Calculated properties

[Boltzmann equation in r2SCAN] BeNb2SiO8 (I-4m2), temperature: 300: average lattice thermal conductivity at 300 K from the Boltzmann transport equation with r2SCAN = 10.13 W/mK, r2SCAN phonon thermal conductivity κ_ph in the direction of poorest heat conduction at 300 K = 8.50 W/mK, ratio of maximum to minimum directional lattice thermal conductivity at 300 K from the Boltzmann transport equation with the r2SCAN functional = 1.30, ⟨Γ/ω⟩ (phonon BTE, r2SCAN, 300 K) = 1.83 %, Wigner coherence term as a fraction of the total lattice thermal conductivity at 300 K (r2SCAN, Boltzmann transport) = 5.40 %